Simulation summary

According to rev-vdW-DF2, the reaction Ru(PhEt)(chd)(g) + 2 H2(g) → Ru(s) + C6H6(g) + 4 C2H4(g) (PhEt: ethylbenzene, chd: 1,3-cyclohexadiene) (remark: this method missed its lab check, putting depositions too far uphill) has an electronic contribution to the reaction energy of 0.93 eV, a ΔG<sub>rxn</sub> (200 °C, each gas at 1 bar) of -0.97 eV, a ΔG<sub>rxn</sub> (300 °C, each gas at 1 bar) of -1.38 eV and a ΔG<sub>rxn</sub> (400 °C, each gas at 1 bar) of -1.78 eV.